First-principles data

At the r²SCAN level, monoclinic CsKLi2Sn2S4 (Cm, #8) (remark: doubtful: the cell and its end members may not have kept one structure) shows a formation energy referenced to the C2/m phases of KLiSnS2 and CsLiSnS2 of 11.89 meV/atom.